Crystal; Space group; Method; Remark; net spin moment [μ_B/atom]
cubic Co4SnS8 (cobalt tin sulfide); No. 216; r2SCAN; -; 0.0
orthorhombic SrCaTi2O6 (strontium calcium titanium oxide); No. 63; r2SCAN; -; 0.0
orthorhombic VNiAs (vanadium nickel arsenide); No. 62; r2SCAN; -; 0.0
orthorhombic Sc4SeS3; No. 65; r2SCAN; -; 0.0
triclinic Ag2CdSiTe3Se; No. 1; r²SCAN+rVV10; -; 0.0
tetragonal TlNi2S2 (thallium nickel sulfide); No. 139; PBEsol; -; 0.0
orthorhombic Zr3CuN (zirconium copper nitride); No. 63; r2SCAN; -; 0.0
monoclinic V6W3Mo intermetallic; No. 11; r2SCAN; -; 0.1
Tl2VF6; I4/mmm; r2SCAN; the magnetic order is undecided; 0.1
orthorhombic Al4SiC4; No. 62; r²SCAN+rVV10; -; 0.0
FeCo3Ni3; P63/m; r2SCAN; -; 1.4
orthorhombic Ca2PdSi (calcium palladium silicide); No. 38; r2SCAN; -; 0.0
tetragonal Cd5TeSe4; No. 82; r²SCAN+rVV10; -; 0.0
rhombohedral V3MoO6 (vanadium molybdenum oxide); No. 146; r2SCAN; -; 0.0
tetragonal ThOs2Ge2 (thorium osmium germanide); No. 139; r2SCAN; -; 0.0
hexagonal ZrRh3Ge2 (zirconium rhodium germanide); No. 194; r2SCAN; -; 0.0
cubic Ga8As7N; No. 216; r2SCAN; -; 0.0
hexagonal YRu3B2 (yttrium ruthenium boride); No. 191; r2SCAN; -; 0.0
orthorhombic Sc3TiN4 (scandium titanium nitride); No. 65; r2SCAN; -; 0.0
orthorhombic Ca4AuGa3 intermetallic; No. 25; r2SCAN; -; 0.0
β-AgVO3; No. 8; r2SCAN; -; 0.0
wolframite InNbO4; -; r2SCAN; -; 0.0
BaCrN2; I-42d; r2SCAN; -; 0.5
tetragonal Ti5AlSb2 (titanium aluminum antimonide); No. 140; r2SCAN; -; 0.0